Computed values

Formula  System  Theory  Ground-state multiplicity
gaseous CoCl2(tmeda)  tmeda: tetramethylethylenediamine  ωB97M-V//PBE0-D3(BJ)  4